Formula & Symmetry & Functional & Heat of formation [eV atom⁻¹] \\
\hline
TaMoB & Cmcm & DFT-PBEsol & -0.6 \\